First-principles data

[DFT (PBEsol)] AuCuIn2 (space group P-3m1, #164), (10-10) slab, 14.6 Å thick layer: mean NN distance = 2.620 Å, slab thickness between the outermost nuclei = 12.77 Å, shortest interatomic distance = 2.557 Å
[DFT (PBEsol)] magnesium germanium nitride (MgGeN2) (space group R-3m, #166), (10-10) slab, 5.1 Å thick layer: mean NN distance = 1.845 Å, slab thickness between the outermost nuclei = 7.650 Å, shortest interatomic distance = 1.730 Å
[DFT (PBE)] chalcopyrite CuGaSe2 (space group I-42d), (110) surface, 4.0 Å film: mean NN distance = 2.366 Å, slab thickness between the outermost nuclei = 2.831 Å, shortest interatomic distance = 2.347 Å
[DFT (PBEsol)] Ni3AgZn4 (space group Cmmm, #65), (010) slab, 12.0 Å thick layer: mean NN distance = 2.476 Å, slab thickness between the outermost nuclei = 11.21 Å, shortest interatomic distance = 2.406 Å
[DFT (PBEsol)] tungsten (W), (111) slab, 10.9 Å thick layer: mean NN distance = 2.600 Å, slab thickness between the outermost nuclei = 9.479 Å, shortest interatomic distance = 2.483 Å
[PBE+D3(BJ)] HfSTe (space group P3m1, #156), isolated sheet, 3 ML: mean NN distance = 2.648 Å, distance between the outermost atomic planes = 15.73 Å, average spacing between neighboring layers = 6.253 Å
[DFT (PBEsol)] V2SeS (space group Pmmn, #59), (100) slab, 9.6 Å thick layer: mean NN distance = 2.303 Å, slab thickness between the outermost nuclei = 8.620 Å, shortest interatomic distance = 2.178 Å
[DFT (PBEsol)] Al3GaTe2Se2, isolated sheet: mean NN distance = 2.530 Å, distance between the outermost atomic planes = 5.029 Å, lattice parameter a = 3.899 Å, length of lattice vector b = 6.748 Å, mean bond length at the Al site for 4-fold coordination = 2.573 Å, mean bond length at the Ga site for 4-fold coordination = 2.518 Å
[DFT (PBE)] AuGaTe2 (space group R3m), (11-20) surface, 9.1 Å film: mean NN distance = 2.649 Å, slab thickness between the outermost nuclei = 8.101 Å, shortest interatomic distance = 2.615 Å
[DFT (PBE)] In2AlP3 (space group P-3m1, #164), (10-10) slab, 13.2 Å thick layer: mean NN distance = 2.543 Å, slab thickness between the outermost nuclei = 13.55 Å, shortest interatomic distance = 2.338 Å
[DFT (PBE)] Cd5S3Se2 (space group Cm, #8), (010) slab, 8.5 Å thick layer: mean NN distance = 2.534 Å, slab thickness between the outermost nuclei = 6.995 Å, shortest interatomic distance = 2.487 Å
[DFT (r2SCAN)] ThCr2Si2-type BaRh2As2, (101) slab, 11.5 Å thick layer: mean NN distance = 2.580 Å, slab thickness between the outermost nuclei = 10.58 Å, shortest interatomic distance = 2.348 Å
[DFT (PBEsol)] BaCdPF (space group P4/nmm, #129), (100) slab, 8.6 Å thick layer: mean NN distance = 2.552 Å, slab thickness between the outermost nuclei = 6.484 Å, shortest interatomic distance = 2.485 Å
[DFT (PBEsol)] bcc tantalum, (111) slab, 4.7 Å thick layer: mean NN distance = 2.598 Å, slab thickness between the outermost nuclei = 3.323 Å, shortest interatomic distance = 2.542 Å
[DFT (PBEsol)] LiBiO3 (space group R-3c), (11-20) surface, 5.4 Å film: mean NN distance = 1.997 Å, slab thickness between the outermost nuclei = 4.603 Å, shortest interatomic distance = 1.924 Å
[DFT (PBE)] NbWCr2N2 (space group P4/nmm, #129), (100) slab, 4.5 Å thick layer (remark: doubtful): mean NN distance = 1.937 Å, slab thickness between the outermost nuclei = 3.179 Å, shortest interatomic distance = 1.841 Å
[DFT (PBE)] chalcopyrite AGSe (space group I-42d, #122), (110) slab, 6.4 Å thick layer: mean NN distance = 2.443 Å, slab thickness between the outermost nuclei = 5.072 Å, shortest interatomic distance = 2.336 Å
[DFT (PBEsol)] TiNbSi4 (space group Amm2), (010) surface, 5.3 Å film: mean NN distance = 2.484 Å, slab thickness between the outermost nuclei = 3.784 Å, shortest interatomic distance = 2.391 Å
[PBE+D3(BJ)] In2GaSe4 (space group P3m1, #156), isolated sheet, 2 ML: mean NN distance = 2.584 Å, distance between the outermost atomic planes = 23.59 Å, average spacing between neighboring layers = 13.28 Å
[DFT (PBEsol)] CV2, film with its surfaces parallel to the (10-10) planes, ~10 Å thick, outermost V replaced by Nb: mean NN distance = 2.010 Å, distance between the outermost atomic planes = 8.953 Å, nearest-neighbour separation between a substitutional atom and the host film = 2.062 Å
[DFT (PBEsol)] B2NP (space group P3m1, #156), (11-20) slab, 5.8 Å thick layer: mean NN distance = 1.568 Å, slab thickness between the outermost nuclei = 5.393 Å, shortest interatomic distance = 1.444 Å
[DFT (PBEsol)] Co (space group Fm-3m), (111) surface, 4.0 Å film: mean NN distance = 2.362 Å, slab thickness between the outermost nuclei = 1.890 Å, shortest interatomic distance = 2.362 Å
[r2SCAN+rVV10] molybdenum(VI) oxide-II (space group P21/m, #11), isolated sheet, 2 ML: mean NN distance = 1.755 Å, distance between the outermost atomic planes = 13.17 Å, average spacing between neighboring layers = 6.931 Å
[DFT (PBE)] rock-salt hafnium nitride (space group Fm-3m, #225), (110) slab, 4.8 Å thick layer: mean NN distance = 2.213 Å, slab thickness between the outermost nuclei = 3.065 Å, shortest interatomic distance = 2.208 Å